Computed values

Task: estimate the r2SCAN result for CdZn6Se7 (R3m).
Answer: mean electron mass 0.12 electron masses

Task: estimate the HSE06 result for cadmium metaborate (CdB₂O₄) (I4/m) (-3.6% axial strain along [001] at fixed cross-section).
Answer: mean electron mass 0.64 electron masses

Task: estimate the r²SCAN+rVV10+SOC result for OsO₂F₄ (P6₁) (remark: doubtful).
Answer: mean electron mass 6.41 electron masses

Task: estimate the PBEsol result for Be3HgSe4 (P-43m).
Answer: mean electron mass 0.14 electron masses

Q: What does HSE06 give for SnZnNa₂Se₄ (I-42m) (under an applied pressure of 2 GPa) (remark: doubtful)?
A: The mean electron mass is 0.22 electron masses.

Q: What does r²SCAN+D4 give for CaGaAsO (P63mc) (+1.5% shear strain between [0001] and [1-100]) (remark: doubtful)?
A: The mean electron mass is 0.29 electron masses.

Task: estimate the HSE06 result for TaAu₃S₃Te (R3m).
Answer: mean electron mass 0.28 electron masses

Task: estimate the HSE06+D3 result for Mo₂WSe₆ (P-6m2) (-3% equibiaxial strain in (0001)).
Answer: mean electron mass 0.44 electron masses

Q: What does r²SCAN+D4 give for C₂H₇N₃O₂ (P-1) (under an applied pressure of 4 GPa)?
A: The mean electron mass is 2.81 electron masses.

Q: What does HSE06 give for stannite Cu2CdSiTe4 (I-42m) (+2.4% biaxial strain in the (110) plane, other dimensions held)?
A: The mean electron mass is 0.11 electron masses.

Q: What does r2SCAN give for Al₃Ga₃InAs₇ (R3m) (-1.5% equibiaxial strain in (0001))?
A: The mean electron mass is 0.08 electron masses.

Task: estimate the r2SCAN result for LaAlSiO (P63mc) (at 5 GPa).
Answer: mean electron mass 0.30 electron masses

Task: estimate the HSE06 result for BiSr₂SbO₆ (R-3) (under an applied pressure of 12 GPa) (remark: doubtful).
Answer: mean electron mass 0.79 electron masses

Q: What does GLLB-SC give for nitrogen (N) (P6₃/mmc) (-2% equibiaxial strain in (0001)) (remark: doubtful: the differences between the cells may be largely numerical noise or rounding)?
A: The mean electron mass is 2.17 electron masses.

Q: What does rVV10 give for C₄H₁₂P₁₀S₈ (P-1) (under an applied pressure of 2 GPa)?
A: The mean electron mass is 1.09 electron masses.

Q: What does optB88-vdW give for β-SnS (Cmcm) (+2% biaxial strain in the (010) plane, other dimensions held)?
A: The mean electron mass is 0.24 electron masses.
As measured, unstrained SnS (Pnma) has an electron mass of 0.45 m_e (density-of-states, approximate).

Q: What does r2SCAN give for Fr3KBr4 (Cmmm) (+1.5% uniaxial strain along [010])?
A: The mean electron mass is 0.36 electron masses.

Task: estimate the LDA result for MgCaGe₂P₄ (I-4) (cell parameters taken from CaMgSi₂P₄).
Answer: mean electron mass 0.23 electron masses

Task: estimate the r2SCAN result for OsBaGeO₆ (P312) (remark: doubtful: the gap is so narrow that the bands may be inverted).
Answer: mean electron mass 2.62 electron masses

Task: estimate the r²SCAN+rVV10 result for C₄H₄TlI₃N₂ (P-1) (remark: doubtful).
Answer: mean electron mass 1.75 electron masses

Q: What does PBEsol give for hafnium silicate (HfSiO₄) (P-4m2)?
A: The mean electron mass is 0.33 electron masses.

Q: What does r2SCAN give for GaAgBa₄O₆ (Cmcm) (under an applied pressure of 20 GPa)?
A: The mean electron mass is 0.64 electron masses.

Q: What does HSE06+D3(BJ) give for C₂₄H₂₈N₂O₄ (C2/c)?
A: The mean electron mass is 1.71 electron masses.

Q: What does r2SCAN give for Cd₃Pb₂Se₃Te₂ (R3m) (remark: doubtful)?
A: The mean electron mass is 0.27 electron masses.

Task: estimate the HSE06 result for AlCuC₄N₄ (P-43m).
Answer: mean electron mass 2.53 electron masses

Q: What does rVV10 give for C₃H₅N₉ (P-1) (+1% equibiaxial strain in (001))?
A: The mean electron mass is 2.46 electron masses.

Q: What does LDA give for InSbSSe₂ (P3m1) (-0.5% strain applied along the [11-20] axis)?
A: The mean electron mass is 0.18 electron masses.

Task: estimate the r2SCAN result for ordered RbZn₀.₅Hg₀.₅F₃ (Fm-3m).
Answer: mean electron mass 0.46 electron masses

Q: What does PBEsol give for Zn₃Cd₂MgS₆ (P3m1) (ordered P3m1 structure with 21% unlike-atom pairs)?
A: The mean electron mass is 0.16 electron masses.

Task: estimate the LDA result for C₄H₂N₄S₄ (C2/c) (under an applied pressure of 1.5 GPa) (remark: doubtful).
Answer: mean electron mass 2.23 electron masses

Task: estimate the LDA result for Pt₃Rb₂S₄ (Fmmm) (-3% equibiaxial strain in (001)) (remark: doubtful).
Answer: mean electron mass 0.80 electron masses

Task: estimate the HSEsol result for TlHBr₂ (I4/mcm).
Answer: mean electron mass 0.31 electron masses